{"formula": "bare tungsten(110)", "case": "inhibitor layer of acetic acid (bound by AcOH → C2H3O2* + ½ H2), 1.48 nm² periodic slab model", "xc": "optB88-vdW//r2SCAN+rVV10", "remark": "r2SCAN+rVV10 missed its lab check on layers' densities and losses", "reaction energy per added molecule (from 4.7 to 6.1 per nm²) [eV]": -2.48, "reaction energy per added molecule (from 6.1 to 6.7 per nm²) [eV]": -2.25, "reaction energy per added molecule (from 6.7 to 7.4 per nm²) [eV]": -0.66, "reaction energy per added molecule (from 7.4 to 8.1 per nm²) [eV]": 1.25}
{"formula": "isolated neutral Co–Rh atom pair", "case": "for the lowest state found, signed by the polarity of the rhodium end", "xc": "scalar-relativistic r2SCAN", "dipole moment (1.3 Å apart) [D]": 1.07, "dipole moment (1.4 Å apart) [D]": 0.84, "dipole moment (1.5 Å apart) [D]": 0.74, "dipole moment (1.6 Å apart) [D]": 0.35, "dipole moment (1.8 Å apart) [D]": 0.38, "dipole moment (2 Å apart) [D]": 0.37}
{"formula": "Ag substituting for one Al atom at a depth of 4.7 Å in Al(111)", "xc": "BEEF-vdW on rescaled rev-vdW-DF2 geometries", "remark": "the same calculation in rev-vdW-DF2 missed its lab check on pure metals", "substitution energy (Ag taken from solid Ag, Al returned to solid Al) [eV]": 0.28}
{"formula": "gas-phase ion-pair dissociation e⁻ + ZrCl₂Br → ZrClBr⁺ + Cl⁻ + e⁻", "xc": "CCSD(T)//ωB97X-D3(BJ)", "remark": "not checked against measurements", "thermochemical threshold energy at 0 K [eV]": 8.96}
{"formula": "O₄SiZr", "sg": "#141", "case": "oxygen-site vacancy, charge -1, spin 1/2, about Cs symmetry, nucleus: Si with 3 O at 1.68 to 1.69 Å, 3.25 Å from the atom with the most spin", "xc": "DD-PBE0 on HSE06 geometries", "net spin on the atom (in its Voronoi cell) [electrons]": 0.026}
{"formula": "MgPd₅P (magnesium palladium phosphide)", "sg": "#123", "case": "(101)-oriented single crystal, current in the (101) plane at 90° to [010], completely diffuse boundary scattering at the surfaces", "xc": "r2SCAN + a Boltzmann size-effect model", "remark": "not checked against measurements; its bulk resistivity comes from a calculation that missed its lab check", "thin-film resistivity at 295 K (5 nm thick) [μΩ cm]": 29.9, "thin-film resistivity at 295 K (10 nm thick) [μΩ cm]": 20.1, "thin-film resistivity at 295 K (20 nm thick) [μΩ cm]": 14.8}
{"formula": "α-cristobalite SiO₂(101) surface with 4.9 single silanol groups per nm²", "case": "band of the bend of OH bonded to Hf and Si (one mode per cell) at the reacting site before the step O-HfCl3* + NH3 → O-HfCl2(NH2)* + HCl (earlier: HfCl4 binds at O-H and loses Cl as HCl), slab model with a cell area of 1.6 nm²", "xc": "DFT (PBEsol)", "remark": "not checked against measurements", "infrared intensity (per cell, field normal to the surface) [km/mol]": 79}
{"formula": "amorphous In-Ga oxide (In:Ga = 1:5)", "case": "O atom (bonded to 3 Ga at 1.85 to 2.03 Å), defect-free, quenched sample 2", "xc": "LAK on r2SCAN geometries", "remark": "such values missed their lab check; a learned potential made the glass", "quadrupole coupling C_Q of ¹⁷O [MHz]": 5.34}
{"formula": "amorphous ternary oxide containing indium and gallium in a mole ratio of 1 to 1", "case": "In atom (bonded to 5 O; 2.57 Å from the defect) at an O vacancy (charge 0; the missing O was bonded to 3 In; nearest metals In at 1.7 Å, In at 1.9 Å, In at 2.6 Å, Ga at 3.4 Å and Ga at 3.5 Å)", "xc": "LAK on r2SCAN geometries", "remark": "such values missed their lab check, which had only other elements; a learned potential made the glass", "quadrupole coupling C_Q of ¹¹⁵In [MHz]": 242}
{"formula": "the reaction MoHOF3* → MoOF3* + H* on Mo(110)", "xc": "RPBE//rev-vdW-DF2", "activation barrier from the adsorbed reactant [eV]": 0.31}
{"formula": "one N atom replacing one O atom in amorphous Ga-Zn oxide (Ga:Zn atomic ratio 1:2)", "case": "O site with Ga–O = 1.92 Å and Zn–O = 1.96, 1.99, 2.09 Å before defect formation", "xc": "HSE06 hybrid DFT", "remark": "a learned potential made the glass; not checked against measurements, and a related check on crystals missed; the RPA puts such levels lower in energy; one site in one model", "transition level below conduction band (+1/-1) [eV]": 1.40}
{"formula": "InGaZnO₄ (indium gallium zinc oxide)", "sg": "#10", "case": "oxygen interstitial neighboring hafnium replacing indium, Ga and Zn ordered in rows, charge +2, spin 1/2, on the In site with 6 O at a mean 2.19 Å, about Cs symmetry, nucleus: O with 1 Zn at 2.00 Å and 3 In at 2.14 to 2.18 Å, 3.95 Å from the atom with the most spin, mean of 2 alike", "xc": "r2SCAN on HSE06 geometries", "quadrupole coupling eQVzz/h of ¹⁷O [MHz]": 0.94, "net spin on the atom (in its Voronoi cell) [electrons]": 0.026}
{"formula": "aqueous-phase Si–O bond-breaking reaction between HF and Si(OH)₃-OH", "case": "1 M etchant, 3 more waters treated explicitly, associative channel", "xc": "ωB97M-V/SMD//B3LYP-D4", "remark": "this method missed its lab check", "electronic energy of the reactant complex relative to the separated reactants [kJ/mol]": -34.0, "electronic energy of the first transition state relative to the separated reactants (Si-F forms) [kJ/mol]": -1.6, "electronic energy of the first intermediate relative to the separated reactants (adduct) [kJ/mol]": -34.6, "electronic energy of the second transition state relative to the separated reactants (H transfer) [kJ/mol]": -35.3, "electronic energy of the second intermediate relative to the separated reactants (adduct) [kJ/mol]": -47.2, "electronic energy of the third transition state relative to the separated reactants (Si-O breaks) [kJ/mol]": -39.8}
{"formula": "clean (0001) surface of ruthenium", "case": "C atom (bonded to 3 H and C; C-C 1.50 Å; one of 3 alike) of intact adsorbed Si(OEt)4, areal coverage of 0.99 per square nanometer", "xc": "r2SCAN ΔSCF on r2SCAN+rVV10 geometries", "remark": "its lab check passed, but had no case like this; the hole is probably overscreened in this small cell", "core-level C 1s binding energy (from the Fermi level, calibrated to one measured line) [eV]": 285.34}
{"formula": "gas-phase dissociative electron attachment e⁻ + AsMe2(NCO) → AsMe(NCO)⁻ + CH3", "xc": "r2SCAN-D4//ωB97X-D3(BJ)", "remark": "not checked against measurements", "thermochemical threshold energy at 0 K [eV]": 1.26}
{"formula": "gaseous HfEtCl3", "case": "name: trichloro(ethyl)hafnium", "xc": "ωB97X-D3(BJ)", "zero-point energy [eV]": 1.838}
{"formula": "initially bare NiSi(010) surface (Pnma, shortest axis b) at an adsorbed H coverage of 28.3 nm⁻²", "case": "in-plane supercell area: 1.13 nm2", "xc": "RPBE//r2SCAN+rVV10", "remark": "a rebuilt layer, which a real surface needn't reach; the starting surface has a lower form", "work function [eV]": 4.42, "change in work function from the unmodified surface [eV]": -0.13}
{"formula": "the gas-phase dissociative ionization e⁻ + tBuSH → tBu + SH⁺ + 2 e⁻", "case": "parent molecule: tert-butanethiol", "xc": "PBE0-D3(BJ)//ωB97X-D3(BJ)", "remark": "not checked against measurements", "thermochemical threshold energy at 0 K [eV]": 13.25}
{"formula": "an isolated pair of neutral Ga and Tc atoms", "case": "lowest electronic state found, spin-unrestricted", "xc": "scalar-relativistic ωB97M-V", "remark": "unlike r2SCAN's", "net number of unpaired spins (0.3 Å apart)": 0.00, "net number of unpaired spins (0.45 Å apart)": 0.00, "net number of unpaired spins (1.3 Å apart)": 0.00, "net number of unpaired spins (1.5 Å apart)": 2, "net number of unpaired spins (1.6 Å apart)": 2}
{"formula": "gaseous pyridazine", "xc": "ωB97X-D3(BJ)", "least positive Hirshfeld charge on one CH group [e]": 0.03, "most positive Hirshfeld charge on one CH group [e]": 0.09, "Hirshfeld charge on each N atom [e]": -0.12}
{"formula": "surface reaction CH₃NHCH₂_ads → CH₃NHCH_ads + H_ads on single-crystal Ir(111)", "xc": "harmonic transition-state theory on r2SCAN+rVV10//rev-vdW-DF2", "remark": "the same calculation in rev-vdW-DF2 missed its lab check on barriers", "log10 of the forward rate constant in s⁻¹ (200 °C)": 10.0, "log10 of the forward rate constant in s⁻¹ (300 °C)": 10.5, "log10 of the forward rate constant in s⁻¹ (400 °C)": 10.9, "log10 of the backward rate constant in s⁻¹ (300 °C, per site at unit coverages)": 7.2}
{"formula": "C6* (chain) → 2 CCC* on Al-terminated Al₃Ti(110)", "case": "chain-C6: a chain of bare carbon atoms", "xc": "optB88-vdW//rev-vdW-DF2", "remark": "the same calculation in rev-vdW-DF2 missed its lab check; the surface itself rearranges", "activation barrier from the adsorbed reactant [eV]": 0.20}
{"formula": "wz-GaN with a cation-site Gd concentration of 16.7%", "case": "(0001) film, equibiaxial strain -1%, one SQS realization, cell contents Ga₄₀Gd₈N₄₈", "xc": "HSE06 on r2SCAN+rVV10 geometries", "remark": "this method missed its lab check; 4f levels left out", "calculated band gap (counting any defect levels) [eV]": 3.12}
{"formula": "lone aluminum atom on a free-standing one-layer 1H-WSe₂ membrane with one vacant Se column (two Se atoms missing)", "case": "landing site, 79 atoms in the sheet supercell", "xc": "HSE06+rVV10 on r2SCAN+rVV10 geometries", "highest filled level relative to the vacuum (on the atom's side) [eV]": -5.23, "lowest empty level relative to the vacuum (on the atom's side) [eV]": -4.15}
{"formula": "a bilayer of MoSSe (Se-Mo-S from the bottom) on MoSe2 in AbA AcA stacking", "case": "sites lettered from the bottom, anions in capitals, strained to a common lattice", "xc": "r2SCAN+rVV10", "remark": "not checked against measurements", "energy relative to AbA BaB stacking [meV per unit cell]": 70.61, "interlayer spacing between the facing atomic planes [Å]": 3.847, "electrostatic potential step (vacuum above minus below) [mV]": -727.3}
{"formula": "Al-doped rutile TiO₂ with 2 Al replacing Ti and 1 O vacancy per 8 formula units", "case": "lowest arrangement found, (100) film at 0% biaxial strain, space group Cm, the ideal rutile cell's axes, single domain at 0 K and fixed strain", "xc": "r2SCAN+rVV10 with PBEsol's Born charges and ε∞", "remark": "this method missed its lab check; undoped rutile TiO2 comes out much too soft", "mean static permittivity": 42.0, "static permittivity normal to the film": 29.3, "static permittivity along a": 29.4, "static permittivity along b": 29.4, "static permittivity along c": 67.2}
{"formula": "MgIr₃Si₇ (magnesium iridium silicide)", "sg": "#167", "case": "r2SCAN-relaxed structure", "xc": "LAK + Boltzmann transport with a constant relaxation time", "remark": "the same calculation in r2SCAN missed its lab check on Hall coefficients for a constant mean free path", "ordinary weak-field Hall coefficient at 295 K (negative if electron-like) (field along a) [×10⁻¹⁰ m³/C]": 8.28, "ordinary weak-field Hall coefficient at 295 K (negative if electron-like) (field along c) [×10⁻¹⁰ m³/C]": 9.74, "ordinary weak-field Hall coefficient at 295 K (negative if electron-like) (averaged over directions) [×10⁻¹⁰ m³/C]": 8.76}
{"formula": "bare Cu(111)", "case": "reaction Hf(NEtMe)4 → C12H31HfN4* + H* (by C-H scission; Hf(NEtMe)4 = tetrakis(ethylmethylamido)hafnium) at a full inhibitor layer of acetic acid (bound by AcOH → C2H3O2* + ½ H2; 6.7 per nm²), less one molecule per cell,, 1.48 nm² cell, gas at 10 Pa", "xc": "transition-state theory on rev-vdW-DF2//r2SCAN+rVV10", "remark": "not checked against measurements; a product has no bond to the surface, and might desorb; an unconfirmed saddle; the inhibitors move aside, over an unknown barrier; with estimated vibrations", "log10 of the reverse rate constant in s⁻¹ (250 °C)": 5.4}
{"formula": "isolated neutral Sn–Ba atom pair", "case": "lowest electronic state found, relative to the separated-atom limit", "xc": "scalar-relativistic CCSD(T)", "remark": "not checked against measurements", "interaction energy (1.6 Å apart) [eV]": 34.30, "interaction energy (1.8 Å apart) [eV]": 16.57, "interaction energy (2 Å apart) [eV]": 7.657, "interaction energy (2.2 Å apart) [eV]": 3.237, "interaction energy (2.4 Å apart) [eV]": 1.122, "interaction energy (2.6 Å apart) [eV]": 0.142}
{"formula": "gaseous CaMe2", "case": "name: dimethylcalcium", "xc": "ωB97M-V//ωB97X-D3(BJ)", "C 2p share of the orbital emptied by vertical ionization [%]": 86, "C 2s share of the orbital emptied by vertical ionization [%]": 8, "share of the orbital emptied by vertical ionization that lies outside the free atoms' occupied shells [%]": 4, "root-mean-square radius of the orbital emptied by vertical ionization [Å]": 2.3}
{"formula": "N on O's site in a stack of amorphous Al2O3 between TaN(001) electrodes with 4.8 more O per nm²", "case": "2.1 Å from the electrode's outer plane at interface 1, at a site bonded to 2 Al + 1 Ta, 8.0×10¹³ per cm²", "xc": "HSE06 hybrid DFT", "remark": "one site in one model; only its sign was checked against measurements", "shift of the electron barrier (positive if the effective work function rises) [eV]": 0.05}
{"formula": "gas-phase reaction MoOCl4 + SiH(OSiH3)3 → MoO(Si(OSiH3)3)Cl3 + HCl", "case": "second reactant: a molecular model of a hydride; surface modeled: silica", "xc": "ωB97X-D3(BJ) (ωB97X-V for some structures)", "activation entropy at 298 K and 1 bar (from separated reactants, singlet path) [J/(mol K)]": -176.2, "zero-point contribution to the activation enthalpy (from separated reactants, singlet path) [kJ/mol]": -6.0}